At the G0W0@ωB97X-D3(BJ)//ωB97X-D3(BJ) level, gaseous SiMe(NC4H8) (name: methyl(pyrrolidino)silicon) (remark: not checked against measurements) shows an ionisation energy of occupied level 14, counted from the highest, degenerate levels grouped of 22.1 eV, an ionisation energy of occupied level 15, counted from the highest, degenerate levels grouped of 23.5 eV, an ionisation energy of occupied level 16, counted from the highest, degenerate levels grouped of 24.3 eV and an ionisation energy of occupied level 17, counted from the highest, degenerate levels grouped of 28.1 eV.

At the G0W0@ωB97X-D3(BJ)//ωB97X-D3(BJ) level, gaseous InH3(py) (name: trihydrido(pyridine)indium) (remark: not checked against measurements) shows an ionisation energy of occupied level 14, counted from the highest, degenerate levels grouped of 23.1 eV, an ionisation energy of occupied level 15, counted from the highest, degenerate levels grouped of 25.1 eV, an ionisation energy of occupied level 16, counted from the highest, degenerate levels grouped of 26.1 eV and an ionisation energy of occupied level 17, counted from the highest, degenerate levels grouped of 30.1 eV.

At the G0W0@ωB97X-D3(BJ)//ωB97X-D3(BJ) level, gaseous GaCl3(NMe3) (name: trichloro(trimethylamine)gallium) (remark: not checked against measurements) shows an ionisation energy of occupied level 14, counted from the highest, degenerate levels grouped of 24.1 eV, an ionisation energy of occupied level 15, counted from the highest, degenerate levels grouped of 24.2 eV, an ionisation energy of occupied level 16, counted from the highest, degenerate levels grouped of 24.6 eV, an ionisation energy of occupied level 17, counted from the highest, degenerate levels grouped of 26.9 eV, an ionisation energy of occupied level 18, counted from the highest, degenerate levels grouped of 27.0 eV and an ionisation energy of occupied level 19, counted from the highest, degenerate levels grouped of 30.5 eV.

At the G0W0@ωB97X-D3(BJ)//ωB97X-D3(BJ) level, gaseous S(NHMe)(NEtMe) (name: (ethylmethylamido)(methylamido)sulfur) (remark: not checked against measurements) shows an ionisation energy of occupied level 14, counted from the highest, degenerate levels grouped of 20.7 eV, an ionisation energy of occupied level 15, counted from the highest, degenerate levels grouped of 22.1 eV, an ionisation energy of occupied level 16, counted from the highest, degenerate levels grouped of 22.9 eV, an ionisation energy of occupied level 17, counted from the highest, degenerate levels grouped of 24.2 eV, an ionisation energy of occupied level 18, counted from the highest, degenerate levels grouped of 27.7 eV and an ionisation energy of occupied level 19, counted from the highest, degenerate levels grouped of 28.9 eV.

According to G0W0@ωB97X-D3(BJ)//ωB97X-D3(BJ), gaseous SbMe2(NHMe) (name: dimethyl(methylamido)antimony) (remark: not checked against measurements) has an ionisation energy of occupied level 14, counted from the highest, degenerate levels grouped of 22.6 eV and an ionisation energy of occupied level 15, counted from the highest, degenerate levels grouped of 26.7 eV.

According to G0W0@ωB97X-D3(BJ)//ωB97X-D3(BJ), gaseous Sb(CF3)Cl2 (name: dichloro(trifluoromethyl)antimony) (remark: not checked against measurements) has an ionisation energy of occupied level 14, counted from the highest, degenerate levels grouped of 23.5 eV, an ionisation energy of occupied level 15, counted from the highest, degenerate levels grouped of 25.2 eV, an ionisation energy of occupied level 16, counted from the highest, degenerate levels grouped of 26.0 eV, an ionisation energy of occupied level 17, counted from the highest, degenerate levels grouped of 38.3 eV and an ionisation energy of occupied level 18, counted from the highest, degenerate levels grouped of 41.0 eV.

At the G0W0@ωB97X-D3(BJ)//ωB97X-D3(BJ) level, gaseous ZnCl(OtBu) (name: (tert-butoxo)chlorozinc) (remark: not checked against measurements) shows an ionisation energy of occupied level 14, counted from the highest, degenerate levels grouped of 18.9 eV, an ionisation energy of occupied level 15, counted from the highest, degenerate levels grouped of 22.6 eV, an ionisation energy of occupied level 16, counted from the highest, degenerate levels grouped of 24.7 eV, an ionisation energy of occupied level 17, counted from the highest, degenerate levels grouped of 24.9 eV and an ionisation energy of occupied level 18, counted from the highest, degenerate levels grouped of 30.0 eV.

According to G0W0@ωB97X-D3(BJ)//ωB97X-D3(BJ), gaseous GaCl2(OMe) (name: dichloro(methoxo)gallium) (remark: not checked against measurements) has an ionisation energy of occupied level 14, counted from the highest, degenerate levels grouped of 27.9 eV and an ionisation energy of occupied level 15, counted from the highest, degenerate levels grouped of 31.2 eV.

At the G0W0@ωB97X-D3(BJ)//ωB97X-D3(BJ) level, gaseous GeCl4(NMe3) (name: tetrachloro(trimethylamine)germanium) (remark: not checked against measurements) shows an ionisation energy of occupied level 14, counted from the highest, degenerate levels grouped of 21.0 eV, an ionisation energy of occupied level 15, counted from the highest, degenerate levels grouped of 23.8 eV, an ionisation energy of occupied level 16, counted from the highest, degenerate levels grouped of 24.0 eV, an ionisation energy of occupied level 17, counted from the highest, degenerate levels grouped of 25.0 eV, an ionisation energy of occupied level 18, counted from the highest, degenerate levels grouped of 25.9 eV and an ionisation energy of occupied level 19, counted from the highest, degenerate levels grouped of 29.9 eV.

At the G0W0@ωB97X-D3(BJ)//ωB97X-D3(BJ) level, gaseous SbCl3(NHMe2) (name: trichloro(dimethylamine)antimony) (remark: not checked against measurements) shows an ionisation energy of occupied level 14, counted from the highest, degenerate levels grouped of 22.0 eV, an ionisation energy of occupied level 15, counted from the highest, degenerate levels grouped of 23.8 eV, an ionisation energy of occupied level 16, counted from the highest, degenerate levels grouped of 23.9 eV, an ionisation energy of occupied level 17, counted from the highest, degenerate levels grouped of 24.5 eV, an ionisation energy of occupied level 18, counted from the highest, degenerate levels grouped of 25.3 eV and an ionisation energy of occupied level 19, counted from the highest, degenerate levels grouped of 29.4 eV.

According to G0W0@ωB97X-D3(BJ)//ωB97X-D3(BJ), gaseous Sb(CF3)3 (name: tris(trifluoromethyl)antimony) (remark: not checked against measurements) has an ionisation energy of occupied level 14, counted from the highest, degenerate levels grouped of 40.9 eV.

At the G0W0@ωB97X-D3(BJ)//ωB97X-D3(BJ) level, gaseous SbH2(OSiMe3) (name: dihydrido(trimethylsiloxo)antimony) (remark: not checked against measurements) shows an ionisation energy of occupied level 14, counted from the highest, degenerate levels grouped of 22.0 eV, an ionisation energy of occupied level 15, counted from the highest, degenerate levels grouped of 22.8 eV and an ionisation energy of occupied level 16, counted from the highest, degenerate levels grouped of 29.4 eV.